polar orthorhombic hafnia [No. 29], Sc_Hf-Vac_O pair, charge +2, spin 1/2, on the O site with 3 Hf at a mean 2.10 Å, about C1 symmetry, nucleus: O with 3 Hf at 2.03 to 2.26 Å, 2.54 Å from the atom with the most spin / r2SCAN on HSE06 geometries (remark: the electron may be partly the host's own) / net spin on the atom (in its Voronoi cell): 0.137 electrons
h-boron nitride [No. 194], C_N-Si_B pair, at the measured lattice, charge +1, spin 1/2, about Cs symmetry, nucleus: C with 2 B at 1.51 Å and 1 Si at 1.74 Å, part of the defect and with the most spin / r2SCAN on HSE06 geometries / net spin on the atom (in its Voronoi cell): 0.641 electrons